At the r²SCAN+rVV10 level, the band of the Si-O stretch of OH bonded to Si (the lower in wavenumber of 2 such; 2 modes per cell) at the reacting site after the step O-Ru(C5H5)* + HCOOH → O-Ru(O2CH)* + CpH (earlier: RuCp2 binds at O-H and loses Cp as CpH) on hydroxylated α-cristobalite SiO₂(101) (single silanols, 4.9 OH/nm²) (1.6 nm² surface cell) (remark: the product may have lower forms) shows an average length of the bonds undergoing the stretching vibration of 1.628 Å, an axial component of the bond's Cartesian interatomic force constant of 26.2 eV/Å² and a portion of the band attributable to the stated motion of 76 %. According to PBEsol on HSE06 geometries, an interstitial H atom next to a Ta substitutional on Hf in HfO₂ (space group Pca2₁, no. 29) (charge -1, spin 1/2, about C1 symmetry, nucleus: Ta with 1 H at 1.82 Å and 7 O at 2.02 to 2.73 Å, part of the defect and with the most spin) (remark: the electron may be partly the host's own) has a site spin magnetisation (Voronoi-cell integration) of 0.574 electrons.